Computed values

At the ωB97M-V//r2SCAN+rVV10 level, the etch step (*O)2SiF2 + HF(g) + H2O(g) → (*O)SiF3 + *OH + H2O(g) (HF breaking the Si-O back bond, with H2O as the proton's relay; once the site has reacted with 1 HF) on α-cristobalite SiO2(101) with 4.9 F per nm² (1.63 nm² cell) (remark: not checked against measurements) shows a total adsorption energy of both molecules before reaction, negative if bound of -0.82 eV, a reaction energy from the separated reactants to the separated products of -0.21 eV, a ΔE (separated reactants → separated products, best site) of -0.46 eV and a ΔE from separated reactants to adsorbed products, prior to desorption of -0.69 eV.
At the rev-vdW-DF2//r2SCAN+rVV10 level, the reaction N-Hf(NEtMe)3* + NH3 + NH3 → N-Hf(NH2)(NEtMe)2* + HNEtMe + NH3 (co-reactant's ligand exchange; following N-H* + Hf(NEtMe)4 → N-Hf(NEtMe)3* + HNEtMe; the grafted Hf is bonded to one NH and one NH2 of the surface) on β-phase Si3N4(0001) with surface group densities of 6.0 nm⁻² (NH2) and 6.0 nm⁻² (NH) (in-plane supercell area 1.50 nm²) (remark: not checked against measurements) shows an E_coads of both molecules before reaction, negative = bound of -0.82 eV, a reaction energy from separated reactants to separated products of 0.22 eV, a ΔE_rxn from the separated reactants to the separated products, at the most favourable site found of -0.13 eV, an energy of the adsorbed products relative to the separated reactants, before desorption of -0.39 eV and a total desorption energy of the two gaseous products of 0.61 eV.
According to RPBE//r2SCAN+rVV10, the etch step (*Si)2GeF2 + HF(g) + H2O(g) → (*Si)GeF3 + *SiH + H2O(g) (HF breaking the Ge-Si back bond, with H2O as the proton's relay; once the site has reacted with 1 HF) on H-terminated Si0.5Ge0.5(100)-(2×1) surface with one H per dimer atom (site with one Ge atom initially bonded to two F (1.74, 1.76 Å) and two Si (2.39, 2.39 Å), 1.22 nm² surface cell) (remark: not checked against measurements; one random arrangement of the alloy) has a total adsorption energy of both molecules before reaction, negative if bound of -0.27 eV, a reaction energy from the separated reactants to the separated products of 0.42 eV, a ΔE (separated reactants → separated products, best site) of 0.10 eV and a ΔE from separated reactants to adsorbed products, prior to desorption of 0.41 eV.
At the RPBE//r2SCAN+rVV10 level, the etch step (*Si)SiH3 + HF(g) + H2O(g) → *SiH + H2O(g) + SiH3F(g) (HF breaking the last Si-Si back bond, with H2O as the proton's relay) on H-Si(111) surface with each top Si atom singly terminated (A_cell = 1.15 nm²) (remark: not checked against measurements) shows a total adsorption energy of the two co-adsorbed reactants (negative for exothermic adsorption) of -0.25 eV, a reaction energy from separated reactants to separated products of -1.04 eV, a reaction energy before product desorption (relative to isolated reactants) of -0.90 eV and a total desorption energy of the two gaseous products of -0.13 eV.